the unimolecular gas-phase decomposition of TiF(NH₃) to TiF + NH₃ was studied in CCSD(T)//ωB97X-D3(BJ) (remark: not checked against measurements; a ground state's spin is unsure), where its bond strength (BDE, 0 K) equals 0.94 eV.

the dissociation of GeCl₃(NH₂) into GeCl₂(NH₂) and Cl in the gas phase was studied in B2GP-PLYP-D3(BJ)//ωB97X-D3(BJ) (remark: not checked against measurements), where its bond strength (BDE, 0 K) equals 3.84 eV.